When TiAg₃NaTe₄ [P4̄3m] is calculated with r2SCAN, the lattice constant a is 6.583 Å, the density is 5.268 g/cm³ and the mean distance to the nearest neighbour is 2.742 Å.

We ran r2SCAN on Mg4HgTe5 [R-3m] (at 2 GPa) and found that its lattice constant a is 4.173 Å, its lattice constant c is 51.50 Å, its density is 6.000 g/cm³, its mean distance to the nearest neighbour is 2.950 Å, its shortest distance from Hg to its first shell of neighbours is 3.024 Å and its longest distance from Hg to its first shell of neighbours is 3.024 Å.